DFT results

crystal  space group  system  method  remark  result
tetragonal TiCrN2  #123  -  PBEsol  -  E_f -1.26 eV/atom
hexagonal ZrWC2  #187  -  PBEsol  -  a 3.097 Å; cell parameter along the c axis 5.391 Å; crystallographic density D_x 11.09 g cm⁻³; mean nearest-neighbor separation 2.207 Å; shortest interatomic distance 2.173 Å
tetragonal MgZnO2  #123  lithium at the zinc position, under -1.5% of biaxial strain in the (001) plane, 1 in 8  LDA  doubtful: it includes the strain energy of another functional's geometry  substitution energy -0.36 eV
hexagonal Ni2AsBi  #187  -  LDA  doubtful: it includes the strain energy of another functional's geometry  E_f -0.15 eV/atom